Calculations on Ta substituting for Ti in Sr2HfTiO6 (space group C2/m) (1 in 4) with WC (remark: doubtful: it includes the strain energy of another functional's geometry) yield a substitution energy E_sub of 1.13 eV.

With r²SCAN+SOC, we obtain for an yttrium-on-tin substitution in D019 Ni3Sn (1 of 6 replaced) a substitution energy E_sub of -0.06 eV.

With r²SCAN+SOC, we obtain for a lithium-on-gold substitution in Sc4AuGa3 (space group P4/mmm, no. 123) (1 of 4 replaced) a substitution energy E_sub of 1.22 eV.

Calculations on Cl substituting for Te in CoTe (space group P4/nmm) (1 in 16) with r²SCAN+rVV10+SOC (remark: doubtful: it includes the strain energy of another functional's geometry) yield a substitution energy E_sub of 0.21 eV.

Calculations on Na substituting for K in KHS (space group R3m) (1 in 12) with DFT (PBEsol) yield a substitution energy E_sub of 0.41 eV.

With r²SCAN+rVV10, we obtain for a sulfur-on-oxygen substitution (next to 1 Co) in Sr4TiCoO8 (space group Cmmm, no. 65) (1 of 16 replaced) (remark: doubtful: it includes the strain energy of another functional's geometry) a substitution energy E_sub of 2.44 eV.

With MS0, we obtain for Ag substituting for Cd in CdHg3STe3 (space group Pmm2) (1 in 4) (remark: doubtful: it includes the strain energy of another functional's geometry) a substitution energy E_sub of 1.20 eV.

With DFT (PBEsol), we obtain for a lithium-on-copper substitution in Mo6IrCu (space group Pm-3, no. 200) (1 of 4 replaced) a substitution energy E_sub of 0.61 eV.

Calculations on Li substituting for Ga (site 2 of 3) in Ba2PtPd3Ga4 (space group C222) (1 in 12) with DFT (r2SCAN) yield a substitution energy E_sub of 0.30 eV.

With r²SCAN+SOC, we obtain for a niobium-on-tantalum substitution (15-fold site) in Ta4Cr3 (space group Cmmm, no. 65) (1 of 16 replaced) (remark: doubtful: it includes the strain energy of another functional's geometry) a substitution energy E_sub of 0.16 eV.

With DFT-LDA, we obtain for an antimony-on-zinc substitution in CdHg2ZnTe4 (space group P-42m, no. 111) (1 of 4 replaced) (remark: doubtful: it includes the strain energy of another functional's geometry) a substitution energy E_sub of 1.92 eV.

With DFT-LDA, we obtain for a sulfur-on-oxygen substitution (site 1 of 3) in SiO2 (space group Ama2, no. 40) (1 of 32 replaced) (remark: doubtful: it includes the strain energy of another functional's geometry) a substitution energy E_sub of 3.95 eV.

Calculations on Br substituting for S in In2GeSTe2 (space group I4mm) (1 in 5) with DFT-LDA (remark: doubtful: it includes the strain energy of another functional's geometry) yield a substitution energy E_sub of -0.37 eV.

With DFT (r2SCAN), we obtain for a lead-on-silver substitution in AgIn (space group P6/mmm, no. 191) (1 of 18 replaced) a substitution energy E_sub of 1.09 eV.

Calculations on a tantalum-on-zirconium substitution in SrZrGeO5 (space group C2/c, no. 15) (1 of 4 replaced) with hybrid DFT (HSE06) yield a substitution energy E_sub of 3.32 eV.

With DFT (r2SCAN), we obtain for an arsenic-on-tungsten substitution in D019 WIr3 (1 of 6 replaced) a substitution energy E_sub of 2.37 eV.